Computed values

| Crystal | Case | Method | Remark | Result |
|---|---|---|---|---|
| 4-monolayer WSe2 film stacked AbA, CaC, BcB, CbC from bottom to top | sites lettered from the bottom, anions in capitals | rev-vdW-DF2 | not checked against measurements | vdW gap d_vdW between layers 1 and 2 from the bottom (atomic plane to atomic plane) 3.184 angstrom; vdW gap d_vdW between layers 2 and 3 from the bottom (atomic plane to atomic plane) 3.184 angstrom; vdW gap d_vdW between layers 3 and 4 from the bottom (atomic plane to atomic plane) 3.176 angstrom |
| 5-layer stack of BN in Ab Bc Cb Ac Cb stacking | sites lettered from the bottom, anions in capitals | rev-vdW-DF2 | not checked against measurements | vdW gap d_vdW between layers 1 and 2 from the bottom (atomic plane to atomic plane) 3.273 angstrom; vdW gap d_vdW between layers 2 and 3 from the bottom (atomic plane to atomic plane) 3.279 angstrom; vdW gap d_vdW between layers 3 and 4 from the bottom (atomic plane to atomic plane) 3.259 angstrom; vdW gap d_vdW between layers 4 and 5 from the bottom (atomic plane to atomic plane) 3.269 angstrom |
| 5-layer stack of WS2 in AbA CaC AcA BaB AbA stacking | sites lettered from the bottom, anions in capitals | DFT-LDA | not checked against measurements | vdW gap d_vdW between layers 1 and 2 from the bottom (atomic plane to atomic plane) 2.938 angstrom; vdW gap d_vdW between layers 2 and 3 from the bottom (atomic plane to atomic plane) 2.952 angstrom; vdW gap d_vdW between layers 3 and 4 from the bottom (atomic plane to atomic plane) 2.942 angstrom; vdW gap d_vdW between layers 4 and 5 from the bottom (atomic plane to atomic plane) 2.949 angstrom |
| 5-layer MoS2 slab with the stacking sequence AbA-CaC-AcA-CbC-BcB | sites lettered from the bottom, anions in capitals | optB86b-vdW | not checked against measurements | vdW gap d_vdW between layers 1 and 2 from the bottom (atomic plane to atomic plane) 3.039 angstrom; vdW gap d_vdW between layers 2 and 3 from the bottom (atomic plane to atomic plane) 3.060 angstrom; vdW gap d_vdW between layers 3 and 4 from the bottom (atomic plane to atomic plane) 3.038 angstrom; vdW gap d_vdW between layers 4 and 5 from the bottom (atomic plane to atomic plane) 3.059 angstrom |